DFT results

r²SCAN run on WMoO4 [P-1] finished: calculated band gap = 0.00 eV
r²SCAN+rVV10 run on monoclinic tantalum tungsten sulfide TaWS4 [Pm] finished: calculated band gap = 0.00 eV
HSE06 run on (GdxBi1−x)2Sn2O7 (x = 0.875) [Fd-3m], random-alloy phase finished: calculated band gap = 4.50 eV
HSE06 run on LaTi0.5Y0.5O3 [Pnma], random alloy finished: calculated band gap = 2.31 eV
HSE06 run on Bi2Te2.267Se0.733 [R-3m], random alloy finished: calculated band gap = 0.81 eV
HSE06 run on MgSe1−xSx (x = 0.244) [F-43m], random-alloy phase finished: calculated band gap = 3.78 eV
r²SCAN run on orthorhombic zinc gallate (ZnGa2O4) [Imma] finished: calculated band gap = 2.08 eV
HSE06 run on Cu2HgSiSe3S [Pmn2_1], random-alloy phase finished: calculated band gap = 1.19 eV
HSE06 run on (VxIn1−x)2O3 (x = 0.875) [C2/c], random-alloy phase finished: calculated band gap = 2.28 eV
HSE06 run on Sr3Fe3Nb0.8Sb0.2Si2O14 [P321], random-alloy phase finished: calculated band gap = 4.09 eV
HSE06 run on Ba5Nb2.5Ta1.5O15 [P-3m1], random-alloy phase finished: calculated band gap = 4.20 eV
r²SCAN+rVV10 run on monoclinic palladium platinum selenide PdPtSe4 [P2/m] finished: calculated band gap = 0.00 eV